DFT results

Within r²SCAN, CaCdZnO₃ (P2₁/m) is found to have a mean distance d_avg of the 6 nearest atoms from the Ca site of 2.341 Å. K₂CaZrS₄ (P2/m) was studied in HSE06, where its mean distance d_avg of the 6 nearest atoms from the Ca site equals 2.806 Å. Within PBEsol, CaY₄Se₇ (Cm) is found to have a mean distance d_avg of the 6 nearest atoms from the Ca site of 2.887 Å. Within PBEsol, CaV₂O₆ (C2/m) is found to have a mean distance d_avg of the 6 nearest atoms from the Ca site of 2.329 Å. Ca4Se2BrCl3 (Cm) was studied in r²SCAN, where its mean distance d_avg of the 6 nearest atoms from the Ca site equals 2.880 Å. Within r²SCAN, Ca₂LaTaO₆ (P2₁/c) is found to have a mean distance d_avg of the 6 nearest atoms from the Ca site of 2.445 Å. Within HSE06, Ca₄Au₂AsP (P2/m) is found to have a mean distance d_avg of the 6 nearest atoms from the Ca site of 3.039 Å.